Simulation summary

[PBEsol on HSE06 geometries] 4H-SiC (P63mc), Cr on Si's site, 4H polytype, charge -1, spin 3/2, on the quasi-cubic site of Si, about Cs symmetry, nucleus: C with 3 Si at 1.82 to 1.85 Å and 1 Cr at 2.03 Å, 2.03 Å from the atom with the most spin: isotropic ¹³C hyperfine coupling constant = -9.10 MHz, b(¹³C) (where A∥ = a + 2b) = 1.42 MHz, net spin within the atom's Voronoi cell = 0.026 electrons